Compound & Symmetry & System & Method & Result \\
\hline
K$_{2}$B$_{12}$H$_{12}$ & Fm$\bar{3}$, No. 202 & at 600 kelvin & r²SCAN & κ$_{lat}$ 0.48 W/(m K); isotopically pure lattice thermal conductivity 0.49 W/(m K); lattice thermal conductivity at a grain size of 100 nm 0.47 W/(m K); lattice thermal diffusivity 0.20 mm²/s; heat-capacity-weighted anharmonic phonon linewidth as a percentage of frequency 5.5 \\
AuGa$_{2}$ contact on β-Ga$_{2}$O$_{3}$(001) & - & - & r²SCAN & interfacial energy σ 1.09 J/m² \\
Bi$_{2}$Te$_{2}$Se/SnSe$_{2}$ van der Waals heterostructure & - & - & HSE06 with a spin-orbit shift & calculated energy gap of the bottom layer 1.452 eV; calculated energy gap of the top layer 0.506 eV \\
BaSrTi$_{2}$O$_{6}$(110) [perovskite (100)]/Rb$_{2}$Se$_{3}$(010) heterojunction & - & - & r2SCAN+rVV10 with HSE06 band edges & band offset VBM(film) − VBM(substrate) -1.71 eV; band offset CBM(film) − CBM(substrate) 0.05 eV \\